At the GGA-PBE level, monoclinic Cr2TaTiN4 in P2/m, #10 (pressure: 2.5 GPa) shows a net moment of 0.5 μB per atom.
At the GGA-PBE level, hexagonal NbNI in P-6m2, #187 shows a density of states within about 0.2 eV of the Fermi level of 0.677 states/eV per atom.
At the PBE+U level, ramsdellite MnO2 (ε_biax = +3% in the (001) plane, all other strains zero) shows a net moment of 0.0 μB per atom.
At the LDA level, rhombohedral SnSi4CGe4 in R3m, #160 (remark: doubtful) shows a density of states within about 0.2 eV of the Fermi level of 0.109 states/eV per atom.
According to rev-vdW-DF2, GeBi3SbS7 in P3m1 has an energy of formation of -0.4 eV per atom.
At the PET-MAD-S 1.6 (machine-learned potential) level, CsCl-type InPd (uniaxial [001] strain of -1%) shows an energy relative to the unstrained cell of 0.166 meV/atom and a uniaxial stress, positive in tension of -0.298 GPa.
At the optB88-vdW level, orthorhombic NiIrSi2 in Pmm2, #25 (-1% isotropic strain within the (001) plane) shows a density of states within about 0.2 eV of the Fermi level of 0.277 states/eV per atom and a mean Fermi velocity of 5.525 10⁵ m/s.
At the LAK level, CaMgNH in I41md (remark: doubtful: it includes the strain energy of another functional's geometry) shows an energy relative to the I-4m2 order of -22.54 meV/atom.
According to GGA-PBE, InGa2AlO6 in R3 (-0.5% biaxial strain in the (0001) plane) has a strain normal to the (0001) plane of 0.356 %.
At the GGA-PBE level, MoP in P-6m2 shows an elastic constant C13 of 151.4 GPa, an elastic constant C33 of 479.8 GPa and an elastic constant C44 of 168.2 GPa.
According to RPBE, cubic SnRh2Mn in Fm-3m, #225 (constrained to the MnRh2Ge lattice) has a density of states within about 0.2 eV of the Fermi level of 0.476 states/eV per atom, a mean Fermi velocity of 4.289 10⁵ m/s, a spin polarisation near the Fermi level of -2.01 % and a largest spin moment on one atom of 3.647 μB.
According to PBE+D3(BJ), 3R-InSe has a volume of 29 Å³ per atom.